DFT results

With r²SCAN, we obtain for a bromine substitutional on sulfur (site 2 of 3) in Pb7S6Se (R-3m) (16.7% Br substitution) a computed width of the largest electronic gap close to EF of 0.224 eV and a computed ε(lowest unoccupied) − ε(highest occupied) of 0.000 eV.